DFT results

PBE run on W3Cu in P2/m, No. 10 finished: mean Cu-site bond distance (CN = 14) = 2.888 angstrom
PBEsol run on H2CuSiO4 in Pm, No. 6 finished: mean Cu-site bond distance (CN = 14) = 2.439 angstrom